BP–WSSe bilayer in AbA Ac stacking, with BP on the Se face of WSSe (S-W-Se from the bottom), sites lettered from the bottom, anions in capitals, strained to a common lattice
functional: r²SCAN+rVV10
remark: not checked against measurements
relative energy with respect to AbA Ba stacking: 27.48 meV per unit cell
distance from the top atomic plane of the lower layer to the bottom atomic plane of the upper layer: 3.881 Å
electrostatic potential difference (vacuum above minus vacuum below): 766.3 mV

bilayer of boron phosphide on MoSSe (S-Mo-Se from the bottom) midway between AbA Ba and AbA Cb stacking, sites lettered from the bottom, anions in capitals, strained to a common lattice
functional: DFT-LDA
remark: not checked against measurements
relative energy with respect to AbA Ba stacking: -4.07 meV per unit cell
distance from the top atomic plane of the lower layer to the bottom atomic plane of the upper layer: 3.428 Å
electrostatic potential difference (vacuum above minus vacuum below): 865.6 mV